Calculated properties

compound & case & theory & remark & result \\
\hline
non-crystalline HfO$_2$ with 6.7 surface OH groups per square nanometer & trimethylindium adsorbed on a full inhibitor layer of aniline (bound by aniline + OH* → C6H6N* + H2O; 4.2 per nm²), 1.19 nm² periodic slab model & transition-state theory on HSE06-D3(BJ)//r²SCAN+rVV10 & not checked against measurements; one patch of a glass that a learned potential made; with estimated vibrations & activation energy of non-dissociative desorption at 250 °C (Arrhenius) 0.57 eV; log10 of the molecular desorption rate constant in s⁻¹ at 150 °C 9.5; log10 of the molecular desorption rate constant in s⁻¹ at 250 °C 10.8; log10 of the molecular desorption rate constant in s⁻¹ at 350 °C 11.7 \\
clean (0001) facet of Ru & reaction HfCp(NMe2)3 → C11H22HfN3* + H* (by C-H scission; HfCp(NMe2)3 = (cyclopentadienyl)tris(dimethylamido)hafnium) at a full inhibitor layer of 1-octanethiol (bound by OctSH → C8H17S* + ½ H2; 5.7 per nm²), 1.57 nm² slab cell, gas phase at 10 Pa & transition-state theory on optB88-vdW//r²SCAN+rVV10 & not checked against measurements; from a constrained structure, not a true saddle; the final products' energy is unknown; the inhibitors move aside, over an unknown barrier; with estimated vibrations & log₁₀ of the net reaction rate per surface site (s⁻¹) at 150 °C, side reactions ignored -94.7; log₁₀ of the net reaction rate per surface site (s⁻¹) at 250 °C, side reactions ignored -77.9; log₁₀ of the net reaction rate per surface site (s⁻¹) at 350 °C, side reactions ignored -66.5 \\
bare TiN(100) & reaction [C4H9S]* + GaCl3 → Cl* + [C4H9S]GaCl2 at a full inhibitor layer of butanethiol (bound by BuSH → C4H9S* + ½ H2; 5.6 per nm²), less one molecule per cell,, 1.78 nm² cell, gas at 10 Pa & transition-state theory on r²SCAN+rVV10 & not checked against measurements; from a constrained structure, not a true saddle; in the adsorbed product the ligand only bridges to the surface; the reference layer relaxed to a lower form; the top may be a constrained point on the way into the layer; with estimated vibrations & log10 k$_r$ (reverse reaction, k$_r$ in s⁻¹) at 250 °C -0.5 \\
clean distorted cubic-phase TaN(100) & reaction MoO2Cl2 → MoO2Cl* + Cl* at a full inhibitor layer of pyridine (bound by pyridine → C5H4N* + ½ H2; 5.2 per nm²), 1.54 nm² slab cell, gas phase at 10 Pa & transition-state theory on optB88-vdW//r²SCAN+rVV10 & not checked against measurements; the adsorbed precursor is ionized, so this holds only at about one per cell; the ideal slab's distortion is peculiar to this cell; the product can fall back, so it assumes a further step that takes 1 s; the reference layer relaxed to a lower form; with estimated vibrations & log₁₀ of the net reaction rate per surface site (s⁻¹) at 250 °C, side reactions ignored -19.8; log₁₀ of the net reaction rate per surface site (s⁻¹) at 400 °C, side reactions ignored -18.4; log₁₀ of the net reaction rate per surface site (s⁻¹) at 550 °C, side reactions ignored -17.8 \\
α-cristobalite SiO$_2$(101) with a surface Si-H density of 4.9 nm⁻² & RuO4 adsorbed, 1.63 nm² periodic slab model & rev-vdW-DF2//r²SCAN+rVV10 & not checked against measurements; a lower, reacted state exists & molecular ΔE$_{ads}$ (negative for binding) -0.24 eV \\
hydroxylated h-La$_2$O$_3$(0001) with 10.0 OH nm⁻² & reaction MoO2Cl2 → MoO2Cl* + Cl*, 1.20 nm² slab cell, gas phase at 10 Pa & transition-state theory on r²SCAN+rVV10 & this method missed its lab check on sticking probabilities; a higher saddle may lie on the way; an unconfirmed saddle; other bonds change too; the product is barely a minimum; the slab has a lower form; the surface has many forms, and lower ones may exist; with estimated vibrations & log10 k$_r$ (reverse reaction, k$_r$ in s⁻¹) at 250 °C 12.4 \\
pristine C54-TiSi$_2$(001) & reaction C6H6N* + H2 → aniline + H* at a full inhibitor layer of aniline (bound by aniline → C6H6N* + H*; 4.5 per nm²), 1.57 nm² slab cell, gas phase at 10 Pa & transition-state theory on optB88-vdW//r²SCAN+rVV10 & r2SCAN+rVV10 missed its lab check on layers' densities and losses; other bonds change too; the loss may only thin the layer; the slab has a lower form & log₁₀ of the net reaction rate per surface site (s⁻¹) at 150 °C, side reactions ignored -13.2; log₁₀ of the net reaction rate per surface site (s⁻¹) at 250 °C, side reactions ignored -9.3; log₁₀ of the net reaction rate per surface site (s⁻¹) at 350 °C, side reactions ignored -6.7; log₁₀ of the net reaction rate per surface site (s⁻¹) at 450 °C, side reactions ignored -4.9 \\
bare W(110) & reaction Ru(acac)3 → C15H20O6Ru* + H* (by C-H scission; Ru(acac)3 = tris(acetylacetonato)ruthenium), 1.48 nm² cell & RPBE//r²SCAN+rVV10 & r2SCAN+rVV10 missed its lab check on barriers; a lower path may exist; crowded by its periodic images & energy of the transition state with respect to the separated reactants -0.70 eV \\
β-Si$_3$N$_4$(0001) (surface groups per nm²: 6.0 Si-H, 6.0 NH) & MoCl5 adsorbed, 1.50 nm² periodic slab model & rev-vdW-DF2//r²SCAN+rVV10 & not checked against measurements; includes a rearrangement of the surface; the adsorbed molecule has a nearly broken bond & molecular ΔE$_{ads}$ (negative for binding) -0.41 eV \\
wurtzite-phase ZnO(0001) hydroxylated to a coverage of 5.6 bridge-bonded OH per nm² & MoCl5 adsorbed, 1.08 nm² slab cell, gas phase at 10 Pa & transition-state theory on rev-vdW-DF2//r²SCAN+rVV10 & not checked against measurements; includes a rearrangement of the surface; the polar slab has an unscreened field & log10 of the equilibrium site occupancy (fraction of sites) by the intact molecule at 250 °C, neglecting reactions 0.0 \\
clean (111) facet of Cu & reaction Hf(NMe2)4 → C8H23HfN4* + H* (by C-H scission; Hf(NMe2)4 = tetrakis(dimethylamido)hafnium) at a full inhibitor layer of isopropanol (bound by iPrOH → C3H7O* + ½ H2; 3.4 per nm²), 1.48 nm² periodic slab model & r²SCAN+rVV10 & - & Bader charge of the reacting Cu atom at the transition state 0.09 e; Bader charge of the reacting C atom at the transition state 0.51 e; Bader charge of the reacting H atom at the transition state -0.24 e \\
amorphous MoO$_3$ slab with a surface OH density of 4.1 per nm², modeling the native oxide on molybdenum & (1,3-cyclohexadiene)(p-cymene)ruthenium adsorbed, 1.46 nm² periodic slab model & HSE06-D3(BJ)//r²SCAN+rVV10 & not checked against measurements; one patch of a glass that a learned potential made & molecular ΔE$_{ads}$ (negative for binding) -1.80 eV \\
0.50 ML O/Mo(110) in the (2×1) phase (3-fold hollow sites) & tricarbonyl(trimethylenemethane)ruthenium adsorbed on a full inhibitor layer of (dimethylamino)trimethylsilane (bound by SiMe3(NMe2) → SiC3H9* + C2H6N*; 1.1 per nm²), 1.82 nm² periodic slab model & rev-vdW-DF2//r²SCAN+rVV10 & not checked against measurements & molecular ΔE$_{ads}$ (negative for binding) -0.55 eV \\
Si(100)-2×1:Cl, with a single Cl on every dimer atom & reaction Hf(NEtMe)4 → Hf(NEtMe)3* + NEtMe* (opening one of the surface's Si-Si bonds; Hf(NEtMe)4 = tetrakis(ethylmethylamido)hafnium), 1.18 nm² periodic slab model & HSE06-D3(BJ)//r²SCAN+rVV10 & r2SCAN+rVV10 missed its lab check on barriers; a higher saddle may lie on the way; a lower path may exist; an electron probably moves on adsorption; crowded by its periodic images & energy barrier with respect to the adsorbed state 3.10 eV \\
non-crystalline Al$_2$O$_3$ with 7.2 surface OH groups per square nanometer & reaction O-H* + MoO2(acac)2 → O-MoO2(acac)* + Hacac (MoO2(acac)2 = bis(acetylacetonato)dioxomolybdenum) at a full inhibitor layer of acetic acid (bound by AcOH + OH* → C2H3O2* + H2O; 5.4 per nm²), 1.11 nm² periodic slab model & ωB97M-V//r²SCAN+rVV10 & not checked against measurements; crowded by its periodic images; one patch of a glass that a learned potential made; the inhibitors move aside, over an unknown barrier; the reference layer relaxed to a lower form; the slab has a lower form & energy barrier with respect to the adsorbed state 2.73 eV \\
AlN(0001), with NH2 on three in four of the top Al atoms and NH3 on the rest & reaction N-H* + Si(nPr)(OMe)3 → N-Si(nPr)(OMe)2* + MeOH (Si(nPr)(OMe)3 = trimethoxy(propyl)silane), 1.00 nm² cell, gas at 10 Pa & transition-state theory on rev-vdW-DF2//r²SCAN+rVV10 & this method missed its lab check on sticking probabilities; a higher saddle may lie on the way; an unconfirmed saddle; from a constrained structure, not a true saddle; the polar slab has an unscreened field & log₁₀ of the net reaction rate per surface site (s⁻¹) at 150 °C, side reactions ignored -21.2; log₁₀ of the net reaction rate per surface site (s⁻¹) at 250 °C, side reactions ignored -18.2; log₁₀ of the net reaction rate per surface site (s⁻¹) at 350 °C, side reactions ignored -16.1; log₁₀ of the net reaction rate per surface site (s⁻¹) at 450 °C, side reactions ignored -14.6 \\